DFT results

K2U3O14Te2 (No. 2) by r2SCAN → electron DOS mass m_de 24 mₑ, CB effective density of states at 300 K 2.9e+21 cm⁻³, CB1–CB2 separation 0.00 eV, hole effective mass m_p* 4.2 mₑ, density-of-states mass m_d* for holes 3.7 mₑ, effective density of states in the valence band at 300 K 1.8e+20 cm⁻³